Simulation summary

1. CaNa2Se2 in P-3m1, on the lattice of CaAg2Se2: PBEsol+D3(BJ) direction-averaged hole mass m_h (harmonic mean) 1.065 m0
2. TiPt2S3Se3 in R3, on the lattice of TiSn2S3Se3: rev-vdW-DF2 direction-averaged hole mass m_h (harmonic mean) 1.296 m0